Computed values

crystal; symmetry; method; theoretical density [g/cc]; energy relative to competing phases [meV atom⁻¹]; cohesive energy (E_coh) [eV/atom]; total density of states (TDOS) at EF [per eV per atom]
Ir2Fe3; C2/m; DFT-r2SCAN; 14.09; 99; 5.74; 0.61